First-principles data

## substrate-free Hf₀.₅Zr₀.₅O₂ film with a thickness of 12 cation layers, cut parallel to the (100) plane of the polar Pca21 crystal, polar c axis, layer-by-layer Hf/Zr ordering, no adsorbates
r2SCAN+rVV10 results
remark: not checked against measurements
average cation Bader charge in cation layer 7 (counted from the positive polar surface): 2.67 e
average cation Bader charge in cation layer 8 (counted from the positive polar surface): 2.67 e
average cation Bader charge in cation layer 9 (counted from the positive polar surface): 2.67 e
average cation Bader charge in cation layer 10 (counted from the positive polar surface): 2.67 e
average cation Bader charge in cation layer 11 (counted from the positive polar surface): 2.66 e
average cation Bader charge in cation layer 12 (counted from the positive polar surface): 2.59 e